1. Ga4AuAg2 (C2/m): DFT (r2SCAN) lowest Γ-point phonon frequency excluding acoustic modes (imaginary reported as negative) 40.13 1/cm
2. SnMgF6 (R-3): SevenNet-0 (machine-learned potential) Voigt–Reuss–Hill shear modulus 25.32 GPa, polycrystalline Young's modulus (Hill) 51.80 GPa, elastic stiffness coefficient c11 45.86 GPa, elastic stiffness coefficient c12 -15.90 GPa, elastic stiffness coefficient c13 15.73 GPa, elastic stiffness coefficient c33 68.07 GPa